{"compound": "baddeleyite-type hafnium dioxide", "system": "boron dopant on an oxygen site, substitutional on Wyckoff letter e (multiplicity 4), CN(Hf) = 3, CN(O) = 1, overall mean neighbour distance 2.19 Å", "method": "DD-RSH-CAM", "distance between B and its nearest neighbor O in the 0 charge state [Å]": 1.48, "B dopant offset from the lattice site at q = 0 [Å]": 1.19, "distance between B and its nearest neighbor O in the -1 charge state [Å]": 1.56, "B dopant offset from the lattice site at q = -1 [Å]": 1.19, "distance between B and its nearest neighbor Hf in the -3 charge state [Å]": 2.16, "B dopant offset from the lattice site at q = -3 [Å]": 0.95}